MACE-MPA-0 (machine-learned potential) predicts that monoclinic Fe3Co5Ni2 (Cm, #8) has a ΔHf of 0.02 eV atom⁻¹.
DFT-PBEsol predicts that LaYP2 (R-3m) has a ΔHf of -1.61 eV atom⁻¹.
MACE-MPA-0 (machine-learned potential) gives cubic PtSbSe (P213, #198) a ΔHf of -0.46 eV atom⁻¹.
DFT-HSE06 gives monoclinic AgGaSeSO8 (Cm, #8) a ΔHf of -1.15 eV atom⁻¹.
DFT-PBEsol gives BaCaY4O8 (F-43m) a ΔHf of -3.38 eV atom⁻¹.
DFT-PBEsol predicts that ScTiRu6B (F-43m) has a ΔHf of -0.25 eV atom⁻¹.
vdW-DF-cx gives cubic Mg4Pt4ZnIn3 (P-43m, #215) (remark: doubtful: it includes the strain energy of another functional's geometry) a ΔHf of -0.47 eV atom⁻¹.
OFR2 gives ScAgZn2 (Fm-3m) (remark: doubtful: it includes the strain energy of another functional's geometry) a ΔHf of -0.28 eV atom⁻¹.
MACE-MPA-0 (machine-learned potential) predicts that tetragonal CrIr2Rh (I-4m2, #119) has a ΔHf of -0.13 eV atom⁻¹.
vdW-DF2 predicts that trigonal Cd2ZnS2Te (P3m1, #156) (remark: doubtful: it includes the strain energy of another functional's geometry) has a ΔHf of -0.56 eV atom⁻¹.
PET-OMAD-S (machine-learned potential) predicts that TiNbMo4Ru2 (R-3m) has a ΔHf of 0.01 eV atom⁻¹.
PET-OMAD-S (machine-learned potential) gives Mg2RhAu (Fm-3m) a ΔHf of -0.50 eV atom⁻¹.
PET-OMat-S (machine-learned potential) gives La6IrCo (R-3) a ΔHf of -0.24 eV atom⁻¹.
DFT-PBEsol predicts that Au3InSbBi (P21/m) has a ΔHf of -0.07 eV atom⁻¹.
DFT-HSE06 predicts that triclinic PdSi3P2 (P1, #1) has a ΔHf of -0.33 eV atom⁻¹.
OFR2 predicts that hexagonal InYZn (P-62m, #189) (remark: doubtful: it includes the strain energy of another functional's geometry) has a ΔHf of -0.51 eV atom⁻¹.
r2SCAN+SOC predicts that orthorhombic Hf3Ti2In (Cmmm, #65) (remark: doubtful: it includes the strain energy of another functional's geometry) has a ΔHf of -0.09 eV atom⁻¹.
DFT-PBEsol predicts that tetragonal CrNiN2 (I-42d, #122) (remark: doubtful) has a ΔHf of -0.29 eV atom⁻¹.
SCAN+rVV10 predicts that trigonal RbKZn2P2 (P-3m1, #164) (remark: doubtful: it includes the strain energy of another functional's geometry) has a ΔHf of -0.54 eV atom⁻¹.
DFT (LDA) predicts that triclinic B4Te3SeS4 (P1, #1) has a ΔHf of -0.10 eV atom⁻¹.
DFT-r2SCAN predicts that PdNb2S2Se4 (C2/m) (remark: doubtful: it includes the strain energy of another functional's geometry) has a ΔHf of -0.87 eV atom⁻¹.
DFT-r2SCAN predicts that tetragonal Cd3Zn2Te5 (I-4m2, #119) has a ΔHf of -0.55 eV atom⁻¹.
DFT-PBEsol predicts that MgBeCd2Te4 (Cm) has a ΔHf of -0.44 eV atom⁻¹.
DFT-r2SCAN gives rhombohedral Nb3WC4 (R-3m, #166) a ΔHf of -0.47 eV atom⁻¹.
PBEsol+D3(BJ) predicts that In6GaP3As4 (R3m) (remark: doubtful: it includes the strain energy of another functional's geometry) has a ΔHf of -0.14 eV atom⁻¹.
PET-OMat-S (machine-learned potential) predicts that orthorhombic Na2SnI3Cl (Amm2, #38) has a ΔHf of -1.20 eV atom⁻¹.
MS-B86bl predicts that B11 TiAu (P4/nmm) (remark: doubtful: it includes the strain energy of another functional's geometry) has a ΔHf of -0.53 eV atom⁻¹.
DFT-r2SCAN predicts that cubic Mn8Co4Si3Ge (P-43m, #215) (remark: doubtful) has a ΔHf of -0.29 eV atom⁻¹.
DFT-HSE06 gives orthorhombic Ru6Co6Cu3Ni (Fmm2, #42) (remark: doubtful: it includes the strain energy of another functional's geometry) a ΔHf of 0.17 eV atom⁻¹.
SG4 gives hexagonal Ti6GeSi2 (P-62m, #189) (remark: doubtful: it includes the strain energy of another functional's geometry) a ΔHf of -0.74 eV atom⁻¹.
DFT-r2SCAN predicts that scheelite-type LiLuF4 has a ΔHf of -4.01 eV atom⁻¹.
DFT-PBEsol gives orthorhombic BaLaSi2 (Cmcm, #63) a ΔHf of -0.65 eV atom⁻¹.